[r²SCAN-D4//ωB97X-D3(BJ)] the gas-phase dissociative ionization e⁻ + GeH2(OH) → GeH2⁺ (as loosely held pieces) + OH + 2 e⁻ (remark: not checked against measurements): thermochemical threshold E_th(0 K) = 12.19 eV
[one-shot HSE06 on r²SCAN+rVV10 orbitals and geometries] a free-standing (100) film of 6 cation layers cut from monoclinic (P21/c) ZrO2, with 2 × (O added as a peroxide) on each face per 28 Å² cell (remark: not checked against measurements; the k-mesh can miss a band edge): ionisation energy (mean of both faces) = 8.69 eV, electron affinity averaged over both surfaces = 4.37 eV, computed energy band gap (counting any surface states) = 4.32 eV
[RPA+rSE@PBEsol//r²SCAN+rVV10] HCl on fluorinated r-SnO₂(110) with terminal and bridging F densities of 4.7 and 4.7 nm⁻², molecular adsorption, coverage 0.78 nm⁻² (remark: not checked against measurements; probably bound too strongly, as single excitations are large; depends on the slab's thickness): ΔE_ads (negative means binding) = -0.35 eV
[DFT-PBEsol] Rh_2 cluster on α-cristobalite SiO₂(101) (2.4 OSiMe3/nm², 2.4 OH/nm²), lowest-energy structure found, unreacted with the surface (remark: the same calculation in r2SCAN+rVV10 missed its lab check; may include a change of the surface itself; an atom lies within the surface; rests on an intact structure that is metastable against reacting with the surface; a cluster changed between flat and heaped in this method; the flat form isn't level): ΔE per atom relative to bulk metal = 3.48 eV, cohesive energy per atom of the adsorbed cluster, including its bonding to the surface, vs. free atoms (positive = bound) = 3.19 eV